Calculated properties

Formula; Symmetry; System; Functional; Energy of formation [eV]
spinel cadmium aluminum oxide; Fd3̄m; neutral Al-site vacancy, 28-atom supercell, referenced to the pure elements; MACE-MPA-0 (machine-learned potential); 10.39